Computed values

crystal, symmetry, system, functional, remark, result
cubic ZnAu3, "Pm-3m, #221", -, GGA-PBEsol, without LO-TO splitting, maximum zone-center phonon frequency (no LO-TO splitting) 153 cm-1
rhombohedral CaCoPH, "R-3m, #166", -, SevenNet-l3i5 (machine-learned potential), -, wavenumber of the lowest-lying optical phonon at the Brillouin zone centre (negative if imaginary) 83.66 cm-1
rhombohedral Pb7S5Se2, "R3m, #160", -, HSE06 hybrid DFT, -, theoretical smallest valence-to-conduction band gap at the same k-point 2.159 eV
tetragonal Ca2LaInN, "P4/mmm, #123", -, PET-MAD-S 1.6 (machine-learned potential), without LO-TO splitting, maximum zone-center phonon frequency (no LO-TO splitting) 282 cm-1
cubic lithium tetrathioantimonate (Li3SbS4), "P-43m, #215", "(001) biaxial strain, ε = -0.5%", DFT-LDA, doubtful, mean clamped-ion dielectric constant 4.655; directionally averaged long-wavelength refractive index 2.158
rhombohedral NbAl5, "R-3c, #167", -, r2SCAN meta-GGA, -, atomic volume 16.1 A^3/atom
Cd3Mg5S6Se2, P3m1, -, GGA-PBEsol, -, incompressibility 56 GPa
tetragonal Y3Au2Zn, "P4/mmm, #123", -, HSE06 hybrid DFT, doubtful: it includes the strain energy of another functional's geometry, E_f -0.73 eV/atom